Q: What does DFT-r2SCAN give for Re incorporated on the Mn sublattice in L21 Co2MnGa (with 25% rhenium)?
A: The density of states within about 0.4 eV of the Fermi level is 0.558 states/eV per atom, the spin polarisation near the Fermi level is 26.80 %, the net spin moment of the cell is 16.43 μB and the largest spin moment on one atom is 3.251 μB.

Q: What does PBEsol+U+SOC give for TmHg (space group Pm-3m)?
A: The density of states within about 0.2 eV of the Fermi level is 0.611 states/eV per atom, the largest spin moment on one atom is 0.595 μB and the largest orbital moment on one atom, in size is 1.099 μB.

Task: estimate the DFT-HSE06 result for the tetragonal BiTeS2O(101) surface (space group P4/nmm) (11.3 Å slab) (remark: doubtful: it includes the strain energy of another functional's geometry).
Answer: surface energy 0.29 J/m²

Q: What does r2SCAN+rVV10 give for tetragonal Cd2OTe (space group I-42d)?
A: The formation energy is -0.78 eV per atom.